Task: estimate the HSE06 result for PtCrNbO$_6$ (P312).
Answer: calculated VBM–CBM gap 2.5 eV

Task: estimate the r2SCAN result for LiCu$_{12}$Al$_{16}$ (I-43m).
Answer: calculated VBM–CBM gap 0.0 eV

Task: estimate the HSE06 result for c-Zr3N4 (I-43d).
Answer: calculated VBM–CBM gap 1.6 eV
Experimentally, Zr3N4 (I-43d) has a band gap of 1.6 eV (cubic Th3P4 type, direct; spectroscopy combined with theory, soft X-ray spectroscopy).

Task: estimate the r2SCAN result for CoNi$_2$Pd (P4/mmm).
Answer: calculated VBM–CBM gap 0.0 eV